Within r2SCAN meta-GGA, CP$_{3}$Ta$_{8}$ (space group P422) is found to have a volume per atom of 15.0 Å3/atom.

Within SCAN, La$_{2}$O$_{6}$SnSr (space group R$\bar{3}$) (on the lattice of CaLa2SnO6) is found to have an effective mass of electrons of 0.62 m0.

Within r2SCAN meta-GGA, SiTi$_{3}$ (space group Cmcm) is found to have a ΔH$_{f}$ of -0.50 eV per atom.

Within HSE06 hybrid DFT, WTaCo3Ir (space group R3m) is found to have a lowest zone-centre optic mode frequency (negative when imaginary) of -46.48 cm^-1.

Within PET-OMat-S+D3(BJ) (machine-learned potential), α-nitrogen (space group Pa$\bar{3}$) (-3.6% uniaxial strain along [110]) is found to have a volume per atom of 20.4 Å3/atom.

Within LAK, Au$_{2}$CoMg$_{3}$ (space group P4/mmm) is found to have an electronic density of states near the Fermi level (within about 0.2 eV) of 0.398 states/eV per atom.

Within DFT-LDA, Mg2Pb4I11Br (space group Pm) (remark: doubtful: it includes the strain energy of another functional's geometry) is found to have a ΔH$_{f}$ of -1.08 eV per atom.

AlCoCr (space group I4mm) was studied in MACE-MPA-0 (machine-learned potential) (remark: doubtful: it relaxed to a cell whose proportions differ from the given one's by over 8%), where its lowest zone-centre optic mode frequency (negative when imaginary) equals 196.3 cm^-1.